formula & space group & case & theory & remark & result \\
\hline
Sc3InN4 & Pmm2 & - & DFT (PBE) & - & computed band gap 1.4 eV \\
MoWS4 & P-6m2 & Cr_{W}, 1 in every 4 substituted & r2SCAN+D3(BJ) & doubtful & substitution energy 1.0 eV \\